First-principles data

## BeSTe2Zn2 in P63mc, No. 186, +3% biaxial strain in the (11-20) plane
DFT-HSE06 results
computed VBM–CBM gap: 1.1 eV

## Au2S3Te in Cc, No. 9
DFT-PBEsol results
density: 7.509 g/cc
avg. NN distance r_NN: 2.322 angstrom
unit cell dimension a: 6.810 angstrom
unit-cell parameter b: 11.32 angstrom
c: 7.842 angstrom
angle between the a and c axes of the conventional cell: 115.3 degrees

## AgCeGe in P63mc, No. 186
GAM results
remark: doubtful: it relaxed to a cell whose proportions differ from the given one's by over 8%
formation enthalpy: -0.4 eV per atom

## BaEuGe6Ir2 in Amm2, No. 38
DFT-PBEsol results
formation enthalpy: -0.6 eV per atom

## Nb2OS3 in Pm, No. 6
rVV10 results
remark: doubtful: the cell and its end members may not have kept one structure
enthalpy of mixing ΔH_mix from the R3m end members NbO2 and NbS2: 7.533 meV per atom

## 8H-SiC in P63mc, -0.5% biaxial strain in the (0001) plane
PET-OMat-S (machine-learned potential) results
E_strained − E_unstrained: 0.949 meV per atom
average in-plane normal stress (+ tensile, − compressive): -2.932 GPa

## Ag2I4Te in I4/m, No. 87, -1.6% biaxial strain in the (100) plane
MACE-MPA-0 (machine-learned potential) results
volume: 39 Å3/atom

## CsH2Li in R3m, No. 160
B3LYP results
computed minimum direct band gap: 4.019 eV